Compound & Space group & Case & Method & Remark & Result \\
\hline
intermetallic Zr$_{2}$Sn & #139 & on the lattice of Ta2Sn & HSE & - & density of electronic states g(E) within roughly 0.2 eV on either side of the Fermi level 0.399 states/eV per atom; average v$_{F}$ 3.982 10⁵ m/s \\
AlB$_{7}$N$_{8}$ & #156 & +0.5% biaxial strain in the (0001) plane & r²SCAN & - & perpendicular strain ε$_{⊥}$ along the (0001) normal -0.077 % \\
intermetallic W$_{2}$CuPd$_{3}$ & #25 & - & PET-MAD-S 1.6 (machine-learned potential) & - & bulk modulus B$_{0}$ 224 GPa \\
CGe$_{2}$Pb$_{3}$Si$_{2}$ & #8 & - & r²SCAN & - & heat of formation 0.5 eV/atom \\
Ba$_{2}$GaSbO$_{6}$ & #225 & - & r²SCAN & - & mean atomic volume 13 Å3/atom \\
potassium europium bismuth sulfide K$_{3}$EuBi$_{2}$S$_{6}$ & #12 & - & GGA-PBEsol & without LO-TO splitting & highest Γ-point phonon frequency 239 cm⁻¹ \\
intermetallic Mn$_{2}$SnNi$_{9}$ & #164 & - & optB88-vdW & - & net magnetic moment μ 0.8 μB per atom \\
Pb$_{5}$S$_{2}$Se$_{3}$ & #160 & - & rev-vdW-DF2 & doubtful: it relaxed to a cell whose proportions differ from the given one's by over 8% & heat of formation -0.4 eV/atom \\